* single Ta adatom on monolayer h-BN under 1.5% of biaxial tension: transition-state theory on rev-vdW-DF2 with r²SCAN+rVV10's prefactor (remark: the same calculation in r2SCAN+rVV10 missed its lab check on barriers; functionals disagree on its spin) hopping rate per path in the easiest direction at 25 °C 2.7e+09 s⁻¹, hopping rate per path in the easiest direction at 100 °C 7.5e+09 s⁻¹
* reaction Al(hfac)Cl2* → Al(hfac)Cl* + Cl* on Al/Cu-terminated η2-CuAl(001) (axes b < c < a), hfac: hexafluoroacetylacetonate: rev-vdW-DF2 (remark: this method puts whole depositions too far uphill) ΔE_rxn (species adsorbed separately) -0.27 eV
* regular Si–Si bond with an extra S near the interface of SiO2 on Si0.75Ge0.25(001) strained to the silicon lattice, 1.6 angstroms inside the Si0.75Ge0.25 from interface 1: r2SCAN (remark: one site in one model; not checked against measurements) dissociation energy for release of a free S atom, defect charge q = 0 in both initial and final states 3.64 eV, sulfur binding energy referenced to the free atom (Fermi energy at the Si0.75Ge0.25 valence-band maximum, positive if favourable) 3.64 eV, binding energy with respect to free atomic sulfur for a mid-gap Fermi level in Si0.75Ge0.25 (positive means favourable) 3.64 eV, energy cost of removing the bound S as a free atom with EF at the conduction band edge of Si0.75Ge0.25 3.64 eV
* 3R-MoS2 (space group R3m, rhombohedral), Au-on-Mo substitution, Δμi = 0 for all elements, relative to the elemental phases: HSE06 (remark: a hybrid suits this metal reservoir poorly; not checked against measurements) defect formation energy E^f for a mid-gap Fermi level 7.27 eV, thermodynamically stable charge state at EF = E_VBM + Eg/2 -1 e, defect formation energy at the valence band maximum (q = +1) 7.44 eV, defect formation energy at the valence band maximum (q = 0) 7.45 eV, defect formation energy at the valence band maximum (q = -1) 7.92 eV, defect formation energy at the valence band maximum (q = -2) 9.02 eV
* hexagonal La2O3 (space group P-3m1), interstitial Co, in the lowest form on its migration path: HSE06 (remark: the supercell may bias an open shell's anisotropy; not checked against measurements) lowest principal value of the elastic dipole tensor for q = +1, EF = E_VBM (positive = expansive) 0.0 eV, middle eigenvalue of the elastic dipole tensor, charge state +1, EF at the valence band maximum (positive for lattice expansion) 0.0 eV, elastic dipole tensor, max. principal value (q = +1, EF at VBM, > 0 for expansion) 7.8 eV
* TaCl5 adsorbed on bare GaAs(110), coverage 0.74 per nm², intact: ωB97M-V//r²SCAN+rVV10 (remark: the same calculation in r2SCAN+rVV10 missed its lab check) energy of adsorption, negative when adsorption is favorable -1.64 eV
* Si-N bond cleavage in Si(OH)2F-NHSiH3 (silicon nitride cluster model) by HO2⁻ in water, O-O bond of HO2⁻ retained, microsolvated by 3 extra waters, 1 mol/L etchant, associative route: r²SCAN-D4/SMD//B3LYP-D4 (remark: this method missed its lab check; in ωB97M-V/SMD it lies below a neighboring minimum, so is no barrier from that side) G(TS2) − G(separated reactants) for H transfer at 25 °C -3.3 kJ mol⁻¹
* O vacancy with added 2 H near the interface of SiO2 on the polar faces of 4H-SiC, 5.0 Å into the a-SiO2 from interface 1, (0001) Si face of 4H-SiC in contact with SiO2: r2SCAN (remark: one site in one model; shallow levels aren't counted) equilibrium defect charge for any Fermi-level position in the band gap of 4H-SiC 0.00 e
* InAl3P4 (space group P-43m, cubic), Pt-on-Al substitution, ordered phase of the alloy: r2SCAN (remark: the spin is unsure) no. of unpaired electrons for defect charge +2 1, no. of unpaired electrons for defect charge +1 0.0, no. of unpaired electrons for defect charge 0 1, no. of unpaired electrons for defect charge -2 1, Pt local moment for q = +2 (PAW sphere) 0.22 μB, Pt local moment for q = 0 (PAW sphere) 0.29 μB
* amorphous HfO2 bearing 6.7 fluorine atoms per square nanometer, surface Hf atom (bonded to 3 O and 4 F, and to O of the adsorbate; 2.7 Å below the adsorbate-free surface's top heavy atom) beside intact adsorbed N2O, surface coverage 0.84 nm⁻²: r²SCAN+rVV10 (remark: one small patch, and a learned potential made the glass; the surface is metastable, as it has a lower form) minimum bond distance r_min(Hf–O) 1.97 angstrom, longest Hf-O bond distance 2.03 angstrom, minimum bond distance r_min(Hf–F) 2.19 angstrom, longest Hf-F bond distance 2.56 angstrom, Hf(surface)-O(adsorbate) bond distance 2.43 angstrom
* gas-phase protolysis ScCp3 + N2H4 → Sc(NH2NH)Cp2 + CpH: transition-state theory with Eckart tunneling on r²SCAN-D4//ωB97X-D3(BJ) (remark: the same calculation in ωB97M-V missed its lab check on rates) log₁₀ of the rate coefficient in cm³ molecule⁻¹ s⁻¹ at 100 °C in the high-pressure limit -13.1, log₁₀ of the rate coefficient in cm³ molecule⁻¹ s⁻¹ at 200 °C in the high-pressure limit -13.4, log₁₀ of the rate coefficient in cm³ molecule⁻¹ s⁻¹ at 300 °C in the high-pressure limit -13.6, log₁₀ of the rate coefficient in cm³ molecule⁻¹ s⁻¹ at 400 °C in the high-pressure limit -13.7
* the reaction Rh(hfac)(CO)2* → Rh(CO)2* + hfac* on Rh(211) precovered with 5.6 NH per nm², 1.78 nm² cell, hfac: hexafluoroacetylacetonate: rev-vdW-DF2 (remark: this method missed its lab check on clean surfaces' barriers; a lower path may have been missed; DFT didn't follow the whole path) activation barrier relative to the adsorbed reactant 0.77 eV, TS energy vs. gas-phase reactant -1.83 eV